First-principles data

a-InGaZnO4, O atom (bonded to 1 In and 3 Zn; 3.96 Å from the defect) at an O vacancy holding two H (charge +2; as one H on metal and a hydroxyl; the missing O was bonded to 3 In and 1 Zn; nearest metals Zn at 1.7 Å, In at 2.2 Å, In at 2.3 Å, In at 2.5 Å and Zn at 3.0 Å) | LAK on r2SCAN geometries (remark: such values missed their lab check; a learned potential made the glass; the sign means little, as η is near 1) | quadrupole coupling C_Q of ¹⁷O 1.28 MHz